Computed values

1. indium gallium zinc oxide (space group P2/m), zinc-on-gallium antisite paired with a zinc-on-gallium antisite (ZnGa–ZnGa), Ga and Zn ordered in rows, charge 0, spin 1, about C2h symmetry, nucleus: Zn with 4 O at 1.93 to 2.01 Å, part of the defect, 2.01 Å from the atom with the most spin, mean of 2 alike: DD-PBE0 on HSE06 geometries (remark: the sign means little, as η is near 1) quadrupole coupling eQVzz/h of ⁶⁷Zn 15.3 MHz
2. densified amorphous SiO2, one Ne atom, at one cell's bottleneck, in a ring of 7 Si and 7 O atoms, centred 2.06 Å from the nearest atom of the undisturbed glass, closest contact Ne to O 2.30 Å: r2SCAN on r2SCAN+rVV10 geometries (remark: not checked against measurements; the glass is a bond-switching model) barrier to permeation (highest point of the easiest path through the glass, relative to the free gas) 0.97 eV, barrier to diffusion (highest point of the easiest path through the glass, relative to the lowest site) 1.00 eV
3. *SiCl3OCH(CH2N(CH3)2)(CH3) → *SiCl2OCH(CH2N(CH3)2)(CH3) + *Cl on NiSi(111) (Ni/Si-term.): r2SCAN+rVV10//rev-vdW-DF2 (remark: not checked against measurements) reaction energy (each species adsorbed separately) -1.24 eV
4. cubic boron monoarsenide, molybdenum-on-boron substitution (MoB), defect charge -1, carrier-phonon scattering not included: r2SCAN + T-matrix and Boltzmann transport (remark: this method missed its lab check on dopants that give free carriers) threshold defect concentration (lowering the lattice thermal conductivity at 300 K by 10%) 4e+17 cm⁻³, threshold defect concentration (lowering the lattice thermal conductivity at 300 K by 50%) 4.4e+18 cm⁻³
5. elemental silicon, hydrogen in an interstitial position (H(i)), spin-polarized, total moment 1 μB at charge state 0 and 0 μB at charge state -1, not the lowest-energy structure but a metastable one at charge state 0: r2SCAN meta-GGA (remark: one charge is never the lowest (negative U)) mass-weighted displacement ΔQ between the charge states (0/-1) 1.30 amu^½ Å, largest displacement of an atom between the charge states (0/-1) 0.23 Å
6. reaction Ru(acac)2(CO)2* → Ru(CH3C(O)CC(CH3)O)(acac)(CO)2* + H* on Al-terminated RuAl(100) precovered with 1.9 acac per nm², 1.61 nm² cell, acac: acetylacetonate: rev-vdW-DF2 (remark: this method missed its lab check on clean surfaces' barriers; the barrier may be too high, as the path starts above the reactants' lowest state; any barrier to entering the layer is left out) energy of the transition state relative to the gas-phase reactant -2.35 eV
7. wz-AlN:Ca,Ti with 16.7% Ca and 16.7% Ti as percentages of all cation sites, (0001) film, -3% biaxial strain, one Al32Ca8Ti8N48 SQS: r2SCAN+rVV10 mean Bader charge of Al 2.49 e, mean Bader charge of Ca 1.42 e, mean Bader charge of Ti 2.01 e, mean Bader charge of N -2.23 e
8. elementary step CCHC(C)O* + * → CCC(C)O* + H* on Mo(321): RPBE//rev-vdW-DF2 activation barrier from the adsorbed reactant 0.96 eV
9. AlB2-type TaB2 (space group P6/mmm), (10-10) top surface, current in that plane and perpendicular to [-12-10], single crystal with fully diffuse surfaces: r2SCAN + a Boltzmann size-effect model (remark: not checked against measurements; its bulk resistivity comes from a calculation that missed its lab check) square-wire resistivity at 295 K (5 nm wide) 22.6 μΩ cm, square-wire resistivity at 295 K (10 nm wide) 16.6 μΩ cm, square-wire resistivity at 295 K (20 nm wide) 13.7 μΩ cm
10. reaction Ru(dmbd)(CO)3(g) + 6 NH3(g) → Ru(s) + 6 HCN(g) + 3 CO(g) + 11 H2(g), dmbd: 2,3-dimethylbutadiene: RPBE//rev-vdW-DF2 (remark: this method missed its lab check, putting depositions too far uphill) electronic reaction energy 15.17 eV, reaction free energy with each gas at 1 bar (200 °C) 4.16 eV, reaction free energy with each gas at 1 bar (300 °C) 2.42 eV, reaction free energy with each gas at 1 bar (400 °C) 0.66 eV
11. gallium(III) nitride, native nitrogen interstitial (N(i)), charge +2, spin 1/2, about C1 symmetry, nucleus: Ga with 4 N at 1.91 to 1.96 Å, 4.64 Å from the atom with the most spin: HSE06 hybrid DFT quadrupole coupling eQVzz/h of ⁶⁹Ga -12.2 MHz, field-gradient asymmetry η 0.78, net spin on the atom (in its Voronoi cell) 0.002 electrons, net s spin on the atom (in its PAW sphere) 0.001 electrons, net p spin on the atom (in its PAW sphere) 0.002 electrons
12. gas-phase reaction SiBr(CH3)3 → Si(CH2)(CH3)2 + HBr: r2SCAN+rVV10//PBE0-D3(BJ) (remark: the same calculation in ωB97M-V missed its lab check on main-group barriers; the saddle lies below the separated products) activation enthalpy at 298 K (one step) 284.1 kJ/mol
13. 1L-SnS (SnS-type), -2% zigzag strain, transverse lattice parameter fixed, optimized from a polar starting geometry: DFT (PBEsol) (remark: not checked against measurements) 2D stress along the armchair axis (positive if tensile) -0.35 N/m, 2D stress along the zigzag axis (positive if tensile) -0.84 N/m
14. zinc-blende GaAs (space group F-43m), Rh on Ga's site: DD-RSH-CAM highest stable charge 1 e
15. glassy In2O3, O atom (bonded to 4 In; 2.70 Å from the defect) at interstitial H (charge +1; as a hydroxyl; nearest metals In at 2.7 Å, In at 2.7 Å, In at 2.8 Å, In at 3.1 Å and In at 3.3 Å): r2SCAN meta-GGA (remark: such values missed their lab check; a learned potential made the glass; includes a lasting rearrangement of the glass) quadrupole coupling C_Q of ¹⁷O 2.04 MHz, field-gradient asymmetry η 0.81
16. SiH4 adsorption complex on clean Ir(111), coverage 0.98 per nm², reacted: split into SiH (on Ir) and 3 × H (on Ir), 3 Si-H bonds opened: RPBE (remark: the same calculation in r2SCAN+rVV10 missed its lab check) reactive adsorption energy from the gas (negative if exothermic) -2.47 eV
17. Zr-doped anatase TiO2 (1 Zr replacing Ti per 16 f.u.), P-4m2 symmetry, no external stress, undistorted anatase cell axes, a ≤ b: DFT-LDA (remark: the same calculation in PBEsol on the r2SCAN+rVV10 structure missed its lab check) optical permittivity along a 6.73, optical permittivity along b 6.73, optical permittivity along c 6.12
18. gas-phase dissociative electron attachment e⁻ + Ir(Me-amd) → Ir⁻ + Me-amd, Me-amd: N,N'-dimethylacetamidinato: B2GP-PLYP-D3(BJ)//ωB97X-D3(BJ) (remark: not checked against measurements) thermochemical threshold energy at 0 K 1.79 eV
19. adsorbed lithium atom on the Al/Li-terminated (111) facet of Al3Li in the cubic L1_2 phase, most stable rearrangement of the surface atoms found with 1×1 periodicity: RPBE + transition-state theory with r2SCAN vibrations (remark: the same calculation in r2SCAN missed its lab check on pure metals' adatoms; this form of the face wouldn't be stable in equilibrium) log10 of the defect's own diffusion coefficient in cm²/s at 300 °C (across [10-1]) -4.4, log10 of the surface mass-transport diffusivity δD in cm³/s at 100 °C (across [10-1], stoichiometric crystal) -16.4, log10 of the surface mass-transport diffusivity δD in cm³/s at 300 °C (across [10-1], stoichiometric crystal) -14.1, log10 of the surface mass-transport diffusivity δD in cm³/s at 400 °C (across [10-1], stoichiometric crystal) -13.5
20. MoCo2B4 (space group Immm), r2SCAN structure, axes a < b < c: LAK + Boltzmann transport with a constant mean free path (remark: not checked against measurements) transverse orbital magnetoresistance Δρ/ρ (averaged over three axes, with field times mean free path at 100 T nm) 0.75 %, transverse orbital magnetoresistance Δρ/ρ (averaged over three axes, with field times mean free path at 1000 T nm) 25 %, longitudinal orbital magnetoresistance Δρ/ρ (averaged over three axes, with field times mean free path at 100 T nm) 0.32 %, longitudinal orbital magnetoresistance Δρ/ρ (averaged over three axes, with field times mean free path at 1000 T nm) 11 %
21. the gas-phase dissociative ionization e⁻ + TaF3 → TaF2⁺ + F + 2 e⁻: PBE0-D3(BJ)//ωB97X-D3(BJ) (remark: not checked against measurements) thermochemical threshold energy at 0 K 14.42 eV
22. rutile TiO2 with 4 Si for Ti in 8 formula units, one quasi-random cell, stress-free, space group Cm, the ideal rutile cell's axes a ≤ b: DFT (PBEsol) (remark: not checked against measurements) lattice constant a 4.408 Å, lattice constant b 4.408 Å, lattice constant c 2.818 Å, volume per formula unit 27.37 Å³, largest deviation of a cell angle from 90° 0.4 degrees
23. bare W(110) slab, reaction Hf(MeCp)2Me2 → C14H19Hf* + H* (by C-H scission; Hf(MeCp)2Me2 = dimethylbis(methylcyclopentadienyl)hafnium) at a full inhibitor layer of aniline (bound by aniline → C6H6N* + ½ H2; 2.0 per nm²), less one molecule per cell,, 1.48 nm² of surface per supercell: r2SCAN+rVV10 (remark: an unconfirmed saddle) Bader charge of the reacting C atom at the transition state -0.50 e, Bader charge of the reacting H atom at the transition state -0.21 e
24. glassy Ga2O3, Ga atom (bonded to 4 O at 1.81 to 1.86 Å) (the lower in coupling of 2 such), undefected host, quenched structure no. 4: r2SCAN meta-GGA (remark: such values missed their lab check; a learned potential made the glass) quadrupole coupling C_Q of ⁷¹Ga 7.5 MHz, field-gradient asymmetry η 0.84
25. formation of CNH* and H* from CNH2* on the Mo/N-terminated β-Mo2N(001) slab: r2SCAN+rVV10//rev-vdW-DF2 (remark: not checked against measurements; the program warned about an electronic state) reaction energy (each species adsorbed separately) 0.02 eV
26. the reaction SiCl3N(CH3)2* → SiCl2N(CH3)2* + Cl* on Si-terminated PtSi(011) (axes b < a < c): harmonic transition-state theory on rev-vdW-DF2 (remark: this method missed its lab check on barriers) log10 of the forward rate constant in s⁻¹ (200 °C) 6.8, log10 of the forward rate constant in s⁻¹ (300 °C) 7.8, log10 of the forward rate constant in s⁻¹ (400 °C) 8.6, log10 of the backward rate constant in s⁻¹ (300 °C, per site at unit coverages) -5.2, log10 of the reaction probability per collision from the gas (300 °C) -3.6
27. bare Cu(111), reaction CoCp2 → C10H9Co* + H* (by C-H scission; CoCp2 = bis(cyclopentadienyl)cobalt) at a full inhibitor layer of acetylacetone (enol) (bound by Hacac → C5H7O2* + ½ H2; 2.7 per nm²), less one molecule per cell,, 1.48 nm² cell, gas at 10 Pa: transition-state theory on rev-vdW-DF2//r2SCAN+rVV10 (remark: not checked against measurements; assumes that the H is carried off; the inhibitors move aside, over an unknown barrier; with estimated vibrations) log10 of the net rate per site in s⁻¹, ignoring competing reactions (150 °C) -3.2, log10 of the net rate per site in s⁻¹, ignoring competing reactions (250 °C) -2.8, log10 of the net rate per site in s⁻¹, ignoring competing reactions (350 °C) -2.5
28. polar orthorhombic (Pca21) ZrO2 with uncompensated vacancies on 6.25% of the O sites, stress-free, Zr32O60 cell: r2SCAN+rVV10 effective coordination number of Zr 6.3, mean bond length of Zr 2.141 Å, effective coordination number of O 3.4, mean bond length of O 2.139 Å
29. gas-phase ion-pair formation e⁻ + InH2(NHMe) → InH2⁻ + NHMe⁺ (rearranged) + e⁻: B2GP-PLYP-D3(BJ)//ωB97X-D3(BJ) (remark: not checked against measurements) thermochemical threshold energy at 0 K 7.63 eV
30. wurtzite Ga0.75Sc0.25N with In on 8.33% of the cation sites, stress-free, one quasi-random Ga32Sc12In4N48 cell: r2SCAN+rVV10 volume per cation site 24.63 Å³, c/a ratio 1.590, mean internal parameter u 0.3834
31. substitutional nitrogen (N_O) with additional hydrogen near the a-HfO2/a-InGaZn4O7 heterointerface, at a depth of 2.7 Å in amorphous InGaZn4O7 from interface 1: HSE06 hybrid DFT (remark: one site in one model; the passivant doesn't stay bonded at the defect) net spin moment (charge state +1) 1 μB, largest Hirshfeld spin of one atom, on N (charge state +1) 0.68 μB
32. polar orthorhombic (Pca21) HfO2 with Ba on 3.12% of the cation sites and compensating vacancies on 1.56% of the O sites, clamped to the polar phase's (001) plane at -2% biaxial strain, in its own lowest orientation, one quasi-random Hf31BaO63 cell: DFT (PBEsol) (remark: not checked against measurements) shortest edge of the pseudocubic cell 4.920 Å, middle edge of the pseudocubic cell 5.144 Å, longest edge of the pseudocubic cell 5.267 Å